DFT results

NbW (space group I41/amd)
functional: DFT-PBE
V/N: 16.9 Å3/atom

Cu5FBr4 (space group I4/mmm, #139)
functional: GFN1-xTB (tight binding)
V/N: 19.6 Å3/atom